crystal, space group, method, remark, highest-frequency Γ mode without LO–TO splitting [cm-1]
Ta4FeRh intermetallic, P4/mcc, SevenNet-0 (machine-learned potential), without LO-TO splitting, 233
Hf3TaMn4 intermetallic, P4/mmm, r2SCAN, doubtful; without LO-TO splitting, 270